## ZnSe(110) covered by AlAs(110)
DFT-HSE06 results
remark: this method missed its lab check
conduction offset (film less substrate): 0.28 eV

## F-43m AlSb(110) on F-43m ZnTe(110)
r2SCAN+rVV10 with HSE06 band edges results
remark: this method missed its lab check
conduction offset (film less substrate): -0.01 eV

## cubic CdS(100) covered by InAs(100), lattice match 2
r2SCAN+rVV10 with dielectric-dependent hybrid r2SCAN band edges results
remark: this method missed its lab check
conduction offset (film less substrate): -0.95 eV

## InP(110) covered by CuAlTe₂(110)
DFT-HSE06 results
remark: this method missed its lab check
conduction offset (film less substrate): 1.24 eV

## AlAs(110) covered by AlP(110)
DFT-HSE06 results
remark: this method missed its lab check
conduction offset (film less substrate): -0.43 eV

## GaAs(110) covered by InP(110)
r2SCAN+rVV10 results
remark: this method missed its lab check
conduction offset (film less substrate): -0.17 eV
experimental value: the interface of InP with GaAs: conduction band offset 0.43 eV (in size)

## AlSb(110) covered by GaSb(110)
r2SCAN+rVV10 results
remark: this method missed its lab check
conduction offset (film less substrate): -0.53 eV
experimental value: the interface of GaSb with AlSb: conduction band offset 0.5 eV (in size, superlattice, photoemission)

## F-43m CdTe(100) on F-43m InSb(100), fit 2
r2SCAN+rVV10 results
remark: this method missed its lab check
conduction offset (film less substrate): 0.66 eV